DFT results

| Compound | Space group | System | Method | Remark | Result |
|---|---|---|---|---|---|
| sanmartinite (ZnWO4) | - | (011) face, outermost layer O, subsurface Zn | r²SCAN | - | outward displacement of the outermost O atoms relative to the slab centre -0.05 Å |
| Sc9Te2 | Cmc2_1, No. 36 | (010) face, outermost layer Sc, subsurface Sc (out of 3 Sc), 2 Sc (out of 3 Sc) and Sc | r²SCAN | - | workfunction 3.34 eV |
| SrIrTeO6 | P312, No. 149 | (10-10) face, outermost layer Te, subsurface 2 O and, on the other side, outermost layer SrO2, subsurface Ir | r²SCAN | - | surface energy γ̄ (mean of top and bottom surfaces) 1.00 J m-2; mean tensile surface stress averaged over in-plane directions 0.6 N/m |
| Sm2Ta2O7Cl2 | C2/m, No. 12 | (100) face, outermost layer Cl (out of OCl), subsurface Sm, O (out of OCl) and O, from the bulk band edges | HSE | 4f levels left out | ionization potential (IP) 8.77 eV |
| InTaxNb1−xO4 (x = 0.75) | P2/c, No. 13 | random solid solution | r²SCAN | - | mean nearest-neighbor Ta–O bond distance 2.00 Å; mean nearest-neighbor Nb–O bond distance 2.01 Å |
| BaAl2Te4 | P4/nbm | interstitial H | r2SCAN+rVV10 with HSE06 band edges | - | donor level (+/0) above E_v 1.49 eV; donor ionization energy (+/0) 0.76 eV; acceptor ionization energy (0/-) 1.51 eV; acceptor level (0/-) below E_c 0.74 eV |
| Mg0.104Zn0.896Se | P63mc | random alloy | r2SCAN+rVV10 | - | mixing enthalpy 5.4 meV atom⁻¹; alloy interaction parameter 0.116 eV per shared site; mass per unit volume 5.10 g cm⁻³; relative volume deviation from Vegard's law 0.0 % |
| HfTe3 | Cmcm | - | r2SCAN+rVV10 | - | calculated E_g (monolayer) 0.00 eV |
| Cd4TeSe2S | I-42m, No. 121 | (001) face, outermost layer a half-occupied layer of Cd, subsurface 2 Se and, on the other side, outermost layer a half-occupied layer of Cd, subsurface TeS | r2SCAN+rVV10 | - | surface energy γ̄ (mean of top and bottom surfaces) 0.56 J m-2; mean tensile surface stress averaged over in-plane directions 0.1 N/m |
| CaGa2Se4 | I422, No. 97 | Se_Ga center | HSE | further charges may be stable | transition level (-/3-) above E_v 1.99 eV; transition level (-/3-) below E_c 0.64 eV |
| CsK2 | P6_3/mmc, No. 194 | (0001) face, outermost layer Cs, subsurface K and, on the other side, outermost layer 3 K, subsurface Cs | r²SCAN | - | surface energy γ̄ (mean of top and bottom surfaces) 0.10 J m-2; mean tensile surface stress averaged over in-plane directions 0.0 N/m |
| MgMnSi2O6 | C2/c, No. 15 | (001) face, outermost layer O, subsurface O and SiO | r2SCAN+U | - | γ_surf 1.43 J m-2 |
| alpha-HIO3 | - | V_I (q = 0) center, iodine chemical potential at its upper limit | r2SCAN+rVV10 | - | E_form 3.25 eV |
| SI2O6 | C2/c | N on O's site, site 8f at 0.22 0.49 0.14 | DD-RSH-CAM | - | donor level (+/0) above E_v 0.75 eV; donor ionization energy (+/0) 3.19 eV; acceptor ionization energy (0/-) 2.05 eV; acceptor level (0/-) below E_c 1.90 eV |
| Ta10Ga6C | P-31m, No. 162 | (0001) face, outermost layer a half-occupied layer of Ta, subsurface Ta3Ga3 | r²SCAN | - | γ_surf 2.40 J m-2 |
| YbC2 | I4/mmm, No. 139 | - | r²SCAN | - | total magnetic moment per atom 0.08 μB per atom |